1. V2WRh (P4/mmm): DFT-PBEsol (remark: doubtful) mean Fermi velocity ⟨vF⟩ 2.665 10⁵ m/s
2. BaGa (P63/mmc): DFT-PBEsol (remark: doubtful) mean Fermi velocity ⟨vF⟩ 3.694 10⁵ m/s
3. HfPo (P63/mmc): HSEsol (remark: doubtful) mean Fermi velocity ⟨vF⟩ 4.442 10⁵ m/s
4. AgCu3 (P4/mmm): DFT (LDA) (remark: doubtful) mean Fermi velocity ⟨vF⟩ 9.163 10⁵ m/s
5. Hf2ZnIn (P4/mmm): hybrid DFT (HSE06) (remark: doubtful) mean Fermi velocity ⟨vF⟩ 3.694 10⁵ m/s
6. La2PdGa (P4/mmm): TASK mean Fermi velocity ⟨vF⟩ 4.895 10⁵ m/s
7. AuSnBi (F-43m): vdW-DF-C09 mean Fermi velocity ⟨vF⟩ 7.515 10⁵ m/s
8. Sc2ZrZn (P4/mmm): HISS (remark: doubtful) mean Fermi velocity ⟨vF⟩ 3.152 10⁵ m/s